| compound | symmetry | case | method | remark | energy relative to the Pnma structure [meV/atom] |
|---|---|---|---|---|---|
| WP | P63/mmc | started as NiAs type | rSCAN | doubtful: it includes the strain energy of another functional's geometry | 38.71 |
| hexagonal YScO₃ | P6₃/mmc, No. 194 | - | HSE06 | doubtful: it includes the strain energy of another functional's geometry | 5.47 |
| rutile SnO₂ | P4₂/mnm, No. 136 | - | r2SCAN | - | -170.5 |
| tetragonal CaH₂ | P4₂/mnm, No. 136 | - | PET-OMAD-S (machine-learned potential) | - | 150.7 |